rhodium platinum phosphide (Rh₃PtP₂) [P-4m2] | isotropic Eliashberg theory in PBEsol | superconducting temperature by isotropic Eliashberg theory: 0.0 K